Calculated properties

In5GaSe6, nanosheet, biaxial in-plane strain ε = +1.5% by GGA-PBEsol => calculated bandgap energy 1.33 eV
Ga2Al2SbAs3 (#42), +5.4% [001]/[010] shear strain by r²SCAN => calculated bandgap energy 0.70 eV
CoNiB (Fmmm), at 8 GPa by LDA => calculated bandgap energy 0.00 eV
PtPdTe4 (P2/m), +2% biaxial strain in the (001) plane by GGA-PBEsol => calculated bandgap energy 0.00 eV
HfSi2N4 (#122) by HSE06@PBE => calculated bandgap energy 4.26 eV
PbSb4Te7 (#164) by HSE03 (remark: doubtful: the step to a band edge, which was taken from another method's bands, may not hold here) => calculated bandgap energy 0.20 eV
Ti2Pt2SiGe (#115), under biaxial strain of +1.6% in the (001) plane by mBJ => calculated bandgap energy 0.96 eV
Sn2Zn3SSe4 (Cm) by GGA-PBEsol => calculated bandgap energy 0.00 eV